Calculations on the reaction BH2* + H* → BH* + H2(g) (elimination from an adsorbed fragment; the group's H leaves with the other site's H, and its B atom bonds to that site) at two bonded surface atoms (Si-BH2 and Si-H) on otherwise H-terminated Si(110) (slab area 1.25 nm² per cell) with HSE06-D3(BJ)//r²SCAN+rVV10 (remark: its k-points omit Γ, so the gap may be too wide) yield a calculated energy gap of the unreacted thin slab including surface states of 2.33 eV, a highest occupied level of the slab relative to the vacuum level before the reaction of -5.55 eV, a pre-reaction slab LUMO (vs. vacuum) of -3.22 eV, a calculated E_LUMO − E_HOMO of the thin slab after the step (surface states counted, any volatile product removed) of 1.97 eV, a post-reaction HOMO level of the slab relative to E_vac (any gaseous by-product removed) of -5.36 eV and a vacuum-aligned lowest empty level of the slab after reaction and purge of any gaseous product of -3.38 eV.
Calculations on the etch step (*O)3Si(OH) + HCl(g) → (*O)2SiCl(OH) + *OH (HCl breaking the Si-O back bond) on amorphous SiO2 bearing 2.1 trimethylsiloxy groups and 2.1 OH groups per nm² (Si center with Si-O distances of 1.61, 1.61, 1.62 and 1.65 Å before reaction, 1.65 Å bond cleaved, 1.45 nm² simulation cell) with HSE06-D3(BJ)//r²SCAN+rVV10 (remark: one patch of a glass that a learned potential made; one site of one small amorphous model; the reference surface relaxed to a lower form) yield a calculated E_gap (thin slab, incl. surface states, before reaction) of 6.57 eV, a highest occupied level of the slab relative to the vacuum level before reaction of -7.62 eV, an E_LUMO (slab, before reaction, vs. vacuum) of -1.05 eV, a calculated transition-state bandgap of the thin slab with surface states of 6.44 eV and a calculated E_g of the thin slab with adsorbed products, surface states included of 6.59 eV.